Computed values

rearranged bare monoclinic HfO2(001) after adsorption of 11.4 HF/nm² (1.05 nm² cell) was studied in r2SCAN+rVV10 (remark: a rebuilt layer, which a real surface needn't reach), where its mean net atomic charge (Bader) of added F with 2 Hf neighbors equals -0.78 e and its mean F-Hf bond length for added fluorine bonded to 2 Hf equals 2.108 angstrom.

Br-exchanged β-Si3N4(0001) (initially 6.0 NH2 and 6.0 NH per nm², 0.7 NH2 per nm² replaced by Br) (1.50 nm² cell) was studied in r2SCAN+rVV10, where its mean net atomic charge (Bader) of added Br with 1 Si neighbors equals -0.76 e and its mean Br-Si bond length for added bromine bonded to 1 Si equals 2.294 angstrom.